Simulation summary

[PBE] Al2B3N5 in No. 8: theoretical band-gap energy = 2.56 eV